vdW-DF3-opt1 predicts that CaAg₂Zn₂ (space group I4/mmm) (remark: doubtful: it includes the strain energy of another functional's geometry) has an enthalpy of formation of -0.22 eV atom⁻¹. PET-OMat-S (machine-learned potential) gives Ca₂MgNi₂ (space group Immm) an enthalpy of formation of -0.16 eV atom⁻¹.